First-principles data

Within r²SCAN+U, VGdO3 (#7) is found to have a me* (DOS) of 2.2 m0, a NC (300 K) of 8e+19 cm^-3, an energy offset of the next same-spin conduction band of 0.60 eV, a hole mass of 3.6 m0, a m*_DOS,h of 8.0 m0 and an effective density of states in the valence band at room temperature of 5.7e+20 cm^-3. Within r²SCAN+rVV10, Np2YCs3Se6 (#12) is found to have a me* (DOS) of 0.72 m0, a NC (300 K) of 1.5e+19 cm^-3, an energy offset of the next same-spin conduction band of 0.37 eV, a ΔE from CBM to opposite-spin CBM of 0.26 eV, a hole mass of 1.4 m0 and a m*_DOS,h of 1.1 m0. Within r²SCAN+rVV10, Tl3RbCl4 (#65) is found to have a me* (DOS) of 0.76 m0, a NC (300 K) of 1.6e+19 cm^-3, an energy of the next conduction band above the lowest one of 0.30 eV, a hole mass of 0.49 m0, a m*_DOS,h of 0.74 m0 and an effective density of states in the valence band at room temperature of 1.6e+19 cm^-3. Within r²SCAN+U, VCaF6 (#2) is found to have a me* (DOS) of 13 m0, a NC (300 K) of 1.2e+21 cm^-3, an energy offset of the next same-spin conduction band of 0.00 eV, a ΔE from CBM to opposite-spin CBM of 0.73 eV, a hole mass of 21 m0 and a m*_DOS,h of 14 m0. Within r2SCAN, CdSrNa2F6 (#14) is found to have a me* (DOS) of 0.58 m0, a NC (300 K) of 1.1e+19 cm^-3, an energy of the next conduction band above the lowest one of 1.58 eV, a hole mass of 5.0 m0, a m*_DOS,h of 13 m0 and an effective density of states in the valence band at room temperature of 1.2e+21 cm^-3. Within r2SCAN, NbGdO4 (#13) is found to have a me* (DOS) of 3.6 m0, a NC (300 K) of 1.7e+20 cm^-3, an energy offset of the next same-spin conduction band of 0.11 eV, a hole mass of 2.2 m0, a m*_DOS,h of 2.2 m0 and an effective density of states in the valence band at room temperature of 8.1e+19 cm^-3. Sc2CBr2 (P-3m1) was studied in r²SCAN+rVV10, where its me* (DOS) equals 2.1 m0, its NC (300 K) equals 7.9e+19 cm^-3, its energy of the next conduction band above the lowest one equals 2.87 eV, its hole mass equals 1.1 m0, its m*_DOS,h equals 2.4 m0 and its effective density of states in the valence band at room temperature equals 9.3e+19 cm^-3. SnAs2O7 (#14) was studied in r2SCAN, where its me* (DOS) equals 0.48 m0, its NC (300 K) equals 8.4e+18 cm^-3, its energy of the next conduction band above the lowest one equals 0.83 eV, its hole mass equals 14 m0, its m*_DOS,h equals 13 m0 and its effective density of states in the valence band at room temperature equals 1.2e+21 cm^-3.